{"compound": "HfZrSi2O8", "space_group": "I-4", "method": "GGA-PBEsol", "calculated direct gap Eg,dir [eV]": 4.391}
{"compound": "ordered In0.5Al0.5N", "space_group": "P3m1", "method": "GGA-PBEsol", "calculated direct gap Eg,dir [eV]": 0.504, "experiment": "In0.5Al0.5N (alloy, wurtzite, P63mc): optical gap 2.56 eV (film, sputtered on sapphire, degenerate n-type 10^20-10^21 cm-3, Burstein-Moss shifted)"}
{"compound": "Pb2HfSnO6", "space_group": "Pmm2", "system": "+3.6% biaxial strain in the (001) plane, other dimensions held", "method": "HSE06@PBE", "calculated electronic band gap [eV]": 3.15}
{"compound": "HfSnS2Se2", "space_group": "P3m1", "system": "-1% biaxial strain in the (0001) plane", "method": "rev-vdW-DF2", "atomic volume [Å³/atom]": 23.8}